Computed values

Q: What does r2SCAN ΔSCF on r2SCAN+rVV10 geometries give for a surface Ir atom (bonded to 9 Ir, and to C and Co of the adsorbate; level with the adsorbate-free surface's top heavy atom) beside intact adsorbed CoCp(CO)2 on Ir(111) (clean surface) (coverage 0.98 per nm²) (remark: its lab check passed, but had no case like this; partly dissociated, with a bond stretched by over 18%; at best metastable, as a reacted form is lower)?
A: The Ir 4f7/2 binding energy (referenced to the Fermi level, calibrated to one measured line) is 60.61 eV, the iridium 4f7/2 core-electron binding energy shift (ΔCEBE) from the same level in the substrate is -0.19 eV, the initial-state term of ΔEB(Ir 4f7/2) relative to the substrate line is -0.29 eV and the final-state term of ΔEB(Ir 4f7/2) relative to the substrate peak is 0.10 eV.